Within r²SCAN, Ce2AgP2N (space group C2/m, no. 12) is found to have a magnetic polarization J of 0.025 T and a spin polarization P at the Fermi energy of 37 %.
Sr2Ag4Ga3Sn (space group P-4m2, no. 115) was studied in r²SCAN, where its C11 equals 96.2 GPa, its C12 equals 25.5 GPa, its C13 equals 54.4 GPa, its C33 equals 93.6 GPa, its C44 equals 24.4 GPa and its C66 equals 18.3 GPa.
Sc4TiAl (space group Cmmm, no. 65) was studied in r²SCAN, where its first-neighbor distance r(Sc–Al) equals 3.02 Å and its first-neighbor distance r(Sc–Ti) equals 3.02 Å.
Ti2VAl (space group Cmcm, no. 63) was studied in r²SCAN with spin–orbit coupling, where its Ti orbital moment for magnetization along the c axis equals -0.002 Bohr magnetons, its V orbital moment for magnetization along the c axis equals -0.022 Bohr magnetons, its μ_orb of Ti (spins ∥ b) equals -0.002 Bohr magnetons and its μ_orb of V (spins ∥ b) equals -0.022 Bohr magnetons.
Within r²SCAN, Ca2AuP (space group Amm2, no. 38) is found to have an imaginary part of the interband dielectric function at 3 eV of 11 and an imaginary part of the interband dielectric function at 5 eV of 6.4.
Within r²SCAN, Ni2AgGa (space group P4/mmm, no. 123) is found to have a Ga-site Vzz of -0.49 ×10²¹ V/m², an EFG asymmetry parameter η at the Ga site of 0.00, a magnitude of the Ga quadrupole coupling constant of 2.05 MHz and a highest ν_NQR(Ga) of 1.02 MHz.
Cs3Mo2O7Br (space group P63/mmc, no. 194) was studied in r²SCAN, where its in-plane (ab) hole effective mass equals 24 m_e.
Within r²SCAN+U, Ca2MgNpO6 (space group P21/c) is found to have a net magnetization of 0.10 μ_B/atom.
Within r²SCAN, Sc5GeS5 (space group C2/m, no. 12) is found to have a Sc 3d projected DOS at the Fermi level (states/eV per Sc atom) of 0.38, a Ge 4s projected DOS at the Fermi level (states/eV per Ge atom) of 0.001, a Ge 4p projected DOS at the Fermi level (states/eV per Ge atom) of 0.083 and a S 3p projected DOS at the Fermi level (states/eV per S atom) of 0.033.
Within r²SCAN with spin–orbit coupling, C13H13BrN2O4 (space group P-1, no. 2) is found to have a spin-orbit-induced spin splitting in the valence band of 0.00 meV, a spin-splitting coefficient αVB of 0.00 eV Å, a magnitude of the conduction-band spin splitting of 0.00 meV and a SOC-induced spin-splitting parameter α (conduction band) of 0.00 eV Å.
Within r²SCAN, Cs3YF6 (space group P21/c, no. 14) is found to have an electron effective mass at 17° from the normal to the ab plane of 0.48 m_e and an electron effective mass perpendicular to that direction of 0.51 m_e.
Within r²SCAN, Y3Pd3Ga2 (space group Cmcm) is found to have a spectral width of the hyperbolic regime of 0.00 eV and an interband ε2 averaged over 800–2500 nm of 45.